Task: estimate the DFT (PBEsol) result for Ag1 In2 Li1 Se4 (space group #82).
Answer: hole effective mass m_h* harmonically averaged over directions 0.274 m_0, Hill-averaged shear modulus G_H 13.64 GPa, Hill Young's modulus E_H 36.85 GPa, elastic stiffness c11 51.20 GPa and elastic stiffness c12 35.13 GPa

Task: estimate the GLLB-SC result for C2 Si1 Zr1 (space group #156) (remark: doubtful).
Answer: hole effective mass m_h* harmonically averaged over directions 1.284 m_0

Task: estimate the DFT (PBE) result for MgLu2O4 (space group I4/mmm).
Answer: hole effective mass m_h* harmonically averaged over directions 1.314 m_0

Q: What does r²SCAN+rVV10 give for Hf1 O6 Sr2 Zr1 (space group #99) (remark: doubtful)?
A: The hole effective mass m_h* harmonically averaged over directions is 1.320 m_0.

Task: estimate the DFT (PBE) result for TiSiO4 (space group Imm2) (at 7.5 GPa) (remark: doubtful).
Answer: hole effective mass m_h* harmonically averaged over directions 1.800 m_0

Q: What does GFN1-xTB (tight binding) give for S1 Se7 W4 (space group #156) (ε_biax = +1.2% in the (0001) plane)?
A: The hole effective mass m_h* harmonically averaged over directions is 0.786 m_0, the strain-induced change in total energy is 3.395 meV per atom and the average in-plane stress (tensile positive) is 2.379 GPa.

Q: What does DFT (r2SCAN) give for Cs1 Pt2 S3 (space group #166)?
A: The hole effective mass m_h* harmonically averaged over directions is 1.337 m_0.

Task: estimate the DFT (PBE) result for La1 Na1 O6 Zr2 (space group #123) (remark: doubtful).
Answer: hole effective mass m_h* harmonically averaged over directions 1.475 m_0

Q: What does DFT (PBEsol) give for Br12 Pt1 Rb4 Ti1 (space group #164) (remark: doubtful)?
A: The hole effective mass m_h* harmonically averaged over directions is 1.251 m_0.

Q: What does DFT (PBEsol) give for In2 N3 Sc1 (space group #36) (remark: doubtful)?
A: The hole effective mass m_h* harmonically averaged over directions is 3.617 m_0.

Task: estimate the mBJ result for Li2 O3 Te1 (space group #9) (ε_biax = +1% in the (100) plane, all other strains zero) (remark: doubtful).
Answer: hole effective mass m_h* harmonically averaged over directions 2.371 m_0

Q: What does DFT (PBE) give for Al1 In3 O6 (space group #146) (remark: doubtful)?
A: The hole effective mass m_h* harmonically averaged over directions is 2.689 m_0.